DFT results

| compound | space group | system | theory | calculated band gap [eV] |
|---|---|---|---|---|
| HfPdNiAl | P-6m2 | (11-20) surface, 6.2 Å film | HSE06 | 0.00 |
| CoAl₁₂(0 0 1) slab | Im-3, #204 | thickness t = 7.4 Å | HSE06 | 0.00 |